First-principles data

RPBE-D3//r2SCAN+rVV10 run on Hf(OMe)4 adsorbed on hydroxylated monoclinic HfO2(-111), with 2.3 terminal OH and 2.3 bridging OH per nm², 0.76 intact molecules per nm² (remark: not checked against measurements; counts from the monomer, though the vapour can be largely dimers; a bond of the surface opens) finished: adsorption energy (negative if bound) = -3.28 eV
ωB97M-V//r2SCAN+rVV10 run on SiMeCl3 adsorbed on hydroxylated α-Al2O3(0001), with 15.3 bridging OH per nm², 0.73 intact molecules per nm² (remark: not checked against measurements) finished: adsorption energy (negative if bound) = -0.57 eV
optB88-vdW//rev-vdW-DF2 run on HI adsorbed on Si-terminated CoSi2(111) (remark: the same calculation in rev-vdW-DF2 missed its lab check; some starts fell apart, so it may be short-lived) finished: adsorption energy E_ads (negative = bound) = -0.34 eV
ωB97M-V//r2SCAN+rVV10 run on HCl adsorbed on Si(100)-(2×1), with one H on each dimer atom, coverage 0.85 per nm², intact (remark: not checked against measurements) finished: adsorption energy (negative if bound) = -0.19 eV
optB88-vdW//rev-vdW-DF2 run on ScCp3 adsorbed on Sc/Si-terminated ScSi(010) (axes c < a < b) (remark: the same calculation in rev-vdW-DF2 missed its lab check) finished: adsorption energy E_ads (negative = bound) = -1.71 eV, formation energy referenced to solid Sc and gas-phase CH4 and H2 = 12.79 eV
rev-vdW-DF2 run on CH2F2 adsorbate on a distorted, bare cubic TaN(100) slab, 0.65 intact molecules per nm² (remark: the same calculation in r2SCAN+rVV10 missed its lab check; the thin slab distorts; the surface is metastable, as it has a lower form) finished: adsorption energy (negative if bound) = -0.41 eV
r2SCAN+rVV10 run on SiMe3F adsorbed on bare Rh(111), 1.01 intact molecules per nm² (remark: this method missed its lab check) finished: adsorption energy (negative if bound) = -0.65 eV
r2SCAN+rVV10 run on H-capped diamond(111) (one H on every first-layer C) with adsorbed SiH4, 1.14 intact molecules per nm² (remark: not checked against measurements) finished: adsorption energy (negative if bound) = -0.17 eV
HSE06-D3//r2SCAN+rVV10 run on AlMe3 adsorbed on hydroxylated wurtzite ZnO(0001), with 5.6 bridging OH per nm², 0.92 intact molecules per nm² (remark: not checked against measurements; partly dissociated, with a bond stretched by over 18%; the slab has an unscreened polarization field; counts from the monomer, though the vapour can be largely dimers; at best metastable, as a reacted form is lower in r2SCAN+rVV10; a bond of the surface opens) finished: adsorption energy (negative if bound) = -2.34 eV
rev-vdW-DF2 run on 1,2,4-triazole adsorbed on Ru(0001), with a full layer of H in fcc hollows, 0.99 intact molecules per nm² (remark: not checked against measurements) finished: adsorption energy (negative if bound) = -0.36 eV
rev-vdW-DF2//r2SCAN+rVV10 run on AlMe3 adsorbed on bare GaSb(110), 0.63 intact molecules per nm² (remark: the same calculation in r2SCAN+rVV10 missed its lab check; counts from the monomer, though the vapour can be largely dimers) finished: adsorption energy (negative if bound) = -0.77 eV
r2SCAN+rVV10 run on EtOH adsorbed on bare amorphous InGaZnO4, 0.86 intact molecules per nm² (remark: not checked against measurements; one small patch, and a learned potential made the glass) finished: adsorption energy (negative if bound) = -1.72 eV
r2SCAN+rVV10 run on H2S on the α-cristobalite SiO2(101) facet with 4.9 F atoms per nm², 0.61 intact molecules per nm² (remark: not checked against measurements) finished: adsorption energy (negative if bound) = -0.25 eV
HSE06-D3//r2SCAN+rVV10 run on BCl3 on a fluorinated β-Ga2O3(010) slab with 2.9 terminal and 8.7 bridging F per square nanometre, 0.73 intact molecules per nm² (remark: not checked against measurements; the surface is metastable, as it has a lower form) finished: adsorption energy (negative if bound) = -1.49 eV
RPBE run on HI/NiSi(010) adsorption system, bare substrate, Pnma axes with b < a and b < c, 0.89 intact molecules per nm² (remark: not checked against measurements; the thin slab distorts; at best metastable, as a reacted form is lower in r2SCAN+rVV10) finished: adsorption energy (negative if bound) = -0.11 eV
optB88-vdW//rev-vdW-DF2 run on SiI3N(C(CH3)(NCH3))(CH3) on Co/Si-terminated CoSi(100) (remark: the same calculation in rev-vdW-DF2 missed its lab check; a lower, chelated state may have been missed; some starts fell apart, so it may be short-lived) finished: adsorption energy E_ads (negative = bound) = -2.03 eV, formation energy w.r.t. CH4(g), NH3(g), SiH4(g), HI(g) and H2(g) = -0.33 eV
RPA@PBEsol//r2SCAN+rVV10 run on Mo(CO)6 adsorbed on monolayer MoS2 (freestanding), 0.72 intact molecules per nm² (remark: not checked against measurements) finished: adsorption energy (negative if bound) = -0.34 eV
r2SCAN+rVV10 run on C2H6 on Si0.5Ge0.5(100)-(2×1):H, one H on every dimer atom, 0.82 intact molecules per nm² (remark: not checked against measurements; one random arrangement of the alloy) finished: adsorption energy (negative if bound) = -0.20 eV
optB88-vdW//rev-vdW-DF2 run on adsorbed Ir(CH2CHCH2)3 on IrAl(110) (mixed Al/Ir termination, CH2CHCH2 precoverage 2.8 nm⁻²), periodic surface cell of 1.79 square nanometres (remark: the same calculation in rev-vdW-DF2 missed its lab check on clean surfaces) finished: adsorption energy E_ads (negative = bound) = -0.84 eV
ωB97M-V//r2SCAN+rVV10 run on AlMe3 adsorbed on InP(100)-(2×2), ending in P dimers with one H each, coverage 0.72 per nm², intact (remark: not checked against measurements; counts from the monomer, though the vapour can be largely dimers; at best metastable, as a reacted form is lower in r2SCAN+rVV10) finished: adsorption energy (negative if bound) = -1.13 eV
RPA@PBEsol//r2SCAN+rVV10 run on AlCl3 adsorbed on GaN(0001) with OH on 3/4 of the top Ga atoms and H2O on the remaining 1/4, 0.95 intact molecules per nm² (remark: not checked against measurements; the slab has an unscreened polarization field; counts from the monomer, though the vapour can be largely dimers; the surface is metastable, as it has a lower form; a bond of the surface opens) finished: adsorption energy (negative if bound) = -2.56 eV
rev-vdW-DF2 run on c-CH(CH2CH3)CH2CH2CH2CH2/Mo(110) (remark: this method missed its lab check) finished: adsorption energy E_ads (negative = bound) = -0.77 eV, formation energy ΔEf with respect to gaseous CH4 and H2 = 3.87 eV
rev-vdW-DF2 run on SiH2I2 adsorbed on TiN(111), with a full layer of O in the places of the next N, coverage 1.08 per nm², intact (remark: not checked against measurements; an idealized termination) finished: adsorption energy (negative if bound) = -0.41 eV
HSE06-D3//r2SCAN+rVV10 run on Ti(OiPr)4 adsorbed on amorphous Si3N4 with 4.3 NH2 and 4.3 NH per nm², 0.43 intact molecules per nm² (remark: not checked against measurements; partly dissociated, with a bond stretched by over 18%; one small patch, and a learned potential made the glass; the surface is metastable, as it has a lower form; a bond of the surface opens) finished: adsorption energy (negative if bound) = -1.80 eV
ωB97M-V//r2SCAN+rVV10 run on SOCl2 adsorbed on the hydroxylated anatase TiO2 (001) surface (4.7 terminal OH nm⁻²), 0.78 intact molecules per nm² (remark: not checked against measurements; the real surface's reconstruction is left out) finished: adsorption energy (negative if bound) = -0.62 eV
r2SCAN+rVV10 run on CoCp(CO)2 adsorbed on hydroxylated hexagonal La2O3(0001), with 10.0 OH per nm², 0.83 intact molecules per nm² (remark: not checked against measurements; one of several forms of this termination; the surface is metastable, as it has a lower form; a bond of the surface opens) finished: adsorption energy (negative if bound) = -1.36 eV
RPBE-D3//r2SCAN+rVV10 run on HfCl4 adsorbed on hydroxylated monoclinic ZrO2(-111), with 4.5 bridging OH per nm², coverage 0.75 per nm², intact (remark: not checked against measurements; a bond of the surface opens) finished: adsorption energy (negative if bound) = -2.65 eV
r2SCAN+rVV10 run on adsorbed AsH3 on bare Ir(111), 0.98 intact molecules per nm² (remark: this method missed its lab check; at best metastable, as a reacted form is lower in r2SCAN+rVV10) finished: adsorption energy (negative if bound) = -1.60 eV
r2SCAN+rVV10 run on RuCpEt(CO)2 adsorbed on bare β-Mo2N(001), 0.69 intact molecules per nm² (remark: this method missed its lab check; partly dissociated, with a bond stretched by over 18%; the surface is metastable, as it has a lower form) finished: adsorption energy (negative if bound) = -3.47 eV
rev-vdW-DF2 run on SiH3N(CH3)2/RhSi(011) (MnP-type, Si-terminated, axes b < a < c) (remark: this method missed its lab check; some starts fell apart, so it may be short-lived) finished: adsorption energy E_ads (negative = bound) = -1.76 eV, E_f (vs. CH4(g), NH3(g), SiH4(g), H2(g)) = -0.14 eV
RPBE//rev-vdW-DF2 run on CH3NCH2 adsorbed on Si-terminated C49-TiSi2(021) (axes a < c < b) (remark: the same calculation in rev-vdW-DF2 missed its lab check) finished: adsorption energy E_ads (negative = bound) = -0.70 eV, formation energy E_f with respect to gaseous CH4, NH3 and H2 = 2.62 eV
RPBE//rev-vdW-DF2 run on Al(C2H5)F2/Al3Ta(110) (Al-terminated) (remark: the same calculation in rev-vdW-DF2 missed its lab check) finished: adsorption energy E_ads (negative = bound) = -1.36 eV, formation energy relative to Al(s), CH4(g), HF(g) and H2(g) = -2.30 eV